{"compound": "clean Mo(110)", "system": "band of the bend of CH bonded to two C and two Mo (mixed with the C-C stretch of CH bonded to two C and two Mo; C-C stretch of CH bonded to two C and Mo; the 5th highest in wavenumber of 7 such; one mode per cell) at the reacting site before the step C5H5* → C5H4* + H* (earlier: Cp is adsorbed alone), cell area 1.1 nm²", "method": "r²SCAN+rVV10", "remark": "such values missed their lab check in r2SCAN+rVV10", "ω_harm [cm⁻¹]": 994}
{"compound": "hydroxylated α-Al2O3(0001), with 15.3 bridging OH per nm²", "system": "band of the bend of OH bonded to two Al (the 3rd highest in wavenumber of 3 such; 4 modes per cell) at the reacting site after the step O-H* + (O)2HfCl2* → (O)3HfCl* + HCl (earlier: HfCl4 binds at O-H and loses Cl as HCl, then the grafted group loses Cl as HCl to another O-H), 1.4 nm² cell", "method": "rev-vdW-DF2", "remark": "such values missed their lab check in r2SCAN+rVV10; the product may have lower forms; less sure, as it couples to atoms that were held", "mean harmonic wavenumber weighted by IR intensity [cm⁻¹]": 751}
{"compound": "β-phase Si3N4(0001), clean and reconstructed", "system": "one impact of a neutral 25 eV N atom, incidence along the surface normal, lateral distance 1.78 Å to the N atom 0.8 Å below the top and 0.46 Å to the Si atom 1.9 Å below the top, slab temperature 0 K, at peak projectile force", "method": "r²SCAN+rVV10 on r²SCAN geometries", "remark": "not checked against measurements; one trajectory, not a mean", "potential energy V (zero for the slab at rest with the projectile far away) [eV]": 15.94}
{"compound": "silicon-doped Hf0.75Zr0.25O2 in the polar Pca2_1 phase, Si on 3.12% of cation sites", "system": "zero external stress, random alloy modelled by one Hf23Zr8SiO64 SQS", "method": "DFT (r2SCAN)", "average clamped static dielectric constant": 23.8, "static dielectric constant along the long a axis at fixed strain": 20.1, "εb at fixed strain (static)": 26.6, "ε33^S (static, polar axis c)": 24.6}
{"compound": "self-supported h-BN sheet one atomic layer thick", "system": "one impact of a neutral 25 eV F atom, normal incidence, aimed 0.1 Å from the highest B atom, on a line passing 0.10 Å from an B at the top and 1.38 Å from an N at the top, slab at 0 K, depths below the host's highest atom, negative above it", "method": "r²SCAN molecular dynamics", "remark": "one trajectory, not a mean", "slab kinetic energy at 0.6 fs [eV]": 0.00, "slab kinetic energy at 4.5 fs [eV]": 0.01, "slab kinetic energy at 8.4 fs [eV]": 0.06, "slab kinetic energy at 12.3 fs [eV]": 0.36, "slab kinetic energy at 14.7 fs [eV]": 5.69, "slab kinetic energy at 28.1 fs [eV]": 12.62}
{"compound": "gas-phase oxidative addition of N2H4 to Ir(Me-amd)(CO)2, giving Ir(Me-amd)(NH2)2(CO)2", "system": "Me-amd: N,N'-dimethylacetamidinate", "method": "ωB97M-V//ωB97X-D3(BJ)", "remark": "this method missed its lab check on transition metals' reaction enthalpies", "enthalpy change of the reaction at 298 K [kJ mol⁻¹]": -52.5, "reaction Gibbs free energy (T = 100 °C, p = 1 bar) [kJ mol⁻¹]": 11.9, "reaction Gibbs free energy (T = 200 °C, p = 1 bar) [kJ mol⁻¹]": 28.3, "reaction Gibbs free energy (T = 300 °C, p = 1 bar) [kJ mol⁻¹]": 44.1, "reaction Gibbs free energy (T = 400 °C, p = 1 bar) [kJ mol⁻¹]": 59.6}
{"compound": "ferroelectric Pca2_1 Hf0.5Zr0.5O2(001) film sandwiched between N-terminated HfN(111) electrodes under short-circuit conditions", "system": "d = 8 cation planes, ordered cation sublattice, B1-phase HfN strained to be commensurate with the film, one domain, abrupt junctions, P referred to the cubic fluorite parent phase", "method": "PBEsol with a finer k-mesh on r²SCAN+rVV10 geometries", "remark": "the same calculation in HSE06 missed its lab check; the electrode is strained by up to 5.3%; an electrode reconstructed; sensitive to spin", "electron SBH at the interface on the tail side of the polarization vector [eV]": 1.10, "n-type SBH (polarization into the interface) [eV]": 0.49, "p-type Schottky barrier with polarisation pointing away from the interface [eV]": 2.91, "hole Schottky barrier height with polarization pointing toward the interface [eV]": 3.51}
{"compound": "elemental silicon (Si)", "system": "manganese-gold pair (Mn_i–Au_Si), charge 0, spin 2, about Cs symmetry, nucleus: Mn with 9 Si at 2.50 to 2.77 Å and 1 Au at 2.54 Å, part of the defect and with the most spin", "method": "r²SCAN on HSE06 geometries", "remark": "sensitive to the k-mesh", "∫(ρ↑ − ρ↓) dV over the atom's Voronoi cell [electrons]": 3.791}
{"compound": "SiH3N(CH3)2 adsorbed on the Si-terminated (111) face of CoSi2 after preadsorption of 6.3 CH2CHCH2 species per nm²", "system": "surface cell area 1.12 nm²", "method": "rev-vdW-DF2", "remark": "the surface itself rearranges; the search may have missed a lower arrangement of the layer", "Bader charge on the adsorbate (net) [e]": 0.00, "adsorption-induced work function change [eV]": -0.08, "highest adsorbate normal-mode frequency (harmonic approximation) [cm⁻¹]": 3009}
{"compound": "scandium-doped HfO2 in the polar Pca2_1 phase, Sc on 6.25% of cation sites with compensating V_O on 1.56% of O sites", "system": "(111) layer biaxially strained by -1%, one Hf30Sc2O63 quasirandom cell, no configurational averaging", "method": "HSE06 on r²SCAN+rVV10 geometries", "remark": "not checked against measurements", "theoretical bandgap energy (counting any defect levels) [eV]": 5.04}
{"compound": "cadmium(II) telluride (CdTe)", "system": "phosphorus interstitial (P_i)", "method": "G0W0@r²SCAN + r²SCAN+rVV10 relaxation energies", "remark": "a lower state may be missing; spin-orbit coupling matters here, and is left out; a charge may not be stable; not converged with the cell's size; not checked against measurements", "double donor level (2+/1+) above Ev [eV]": 0.10}
{"compound": "2×2-reconstructed GaN(0001) with N adatoms and H termination outside the reaction site", "system": "reaction OH* + H* → H2O(g) (recombinative desorption) at an adatom and the nearest rest atom (N-H and Ga-OH), 1.05 nm² surface cell", "method": "HSE06-D3(BJ)//r²SCAN+rVV10", "remark": "r2SCAN+rVV10 missed its lab check on barriers; the saddle may be that of another motion", "energy barrier [eV]": 2.66}
{"compound": "tetragonal strontium titanium oxide", "space_group": "I4/mcm", "system": "titanium vacancy defect (Vac_Ti), μ_tot(q = -2) = 0 μB, μ_tot(q = -3) = 1 μB, q = -2 in a metastable atomic configuration", "method": "hybrid DFT (HSE06)", "remark": "one charge is never the lowest (negative U); depends on the cell's size; may include a distortion of the host itself; from an extrapolated curve; such values missed their lab check", "relaxation energy in charge state -2, from the equilibrium geometry of charge state -3 [eV]": 3.50, "relaxation energy in charge state -3, from the equilibrium geometry of charge state -2 [eV]": 4.04}
{"compound": "gas-phase reaction Sn(CH3)4 + N2H4 → Sn(NH2NH)(CH3)3 + CH4", "method": "transition-state theory with Eckart tunneling on PW6B95-D3(BJ)//ωB97X-D3(BJ)", "remark": "the same calculation in ωB97M-V missed its lab check on rates", "log10(k∞/cm³ molecule⁻¹ s⁻¹) at 100 °C": -36.9, "log10(k∞/cm³ molecule⁻¹ s⁻¹) at 200 °C": -31.9, "log10(k∞/cm³ molecule⁻¹ s⁻¹) at 300 °C": -28.6, "log10(k∞/cm³ molecule⁻¹ s⁻¹) at 400 °C": -26.3}
{"compound": "Si2N2O in the amorphous state", "system": "reaction Si-N + H2S → Si-SH + H-N of one molecule with one Si-N bond, reacting bond 1.87 Å, picked for a low TS and a low product, attacked Si CN = 1 O + 3 N, leaving N CN(Si) = 3, angles to the bond 89°/153°", "method": "transition-state theory on r²SCAN+rVV10", "remark": "not checked against measurements; a learned potential made the glass; a higher saddle may lie on the way; no tunnelling or back reaction", "decadic logarithm of the kinetic prefactor in s⁻¹ with the zero-point vibrational term at 25 °C": 13.4, "log10 rate coefficient (s⁻¹, molecule already at the bond, 400 °C)": 4.7, "decadic logarithm of the rate in s⁻¹, normalised per bond, with the dissolved molecules in equilibrium with 1 bar of gas at 400 °C": -7.1, "decadic logarithm of the kinetic prefactor in s⁻¹ with the zero-point vibrational term at 400 °C": 12.7, "log10 rate coefficient (s⁻¹, molecule already at the bond, 900 °C)": 7.9, "decadic logarithm of the rate in s⁻¹, normalised per bond, with the dissolved molecules in equilibrium with 1 bar of gas at 900 °C": -2.1}
{"compound": "gaseous Fe(CO)3(thf)⁺", "system": "quartet, cation of: tricarbonyl(tetrahydrofuran)iron", "method": "ωB97M-V//ωB97X-D3(BJ)", "remark": "a ground state's spin is unsure", "relative electronic energy of the doublet state (quartet = 0) [eV]": 0.24}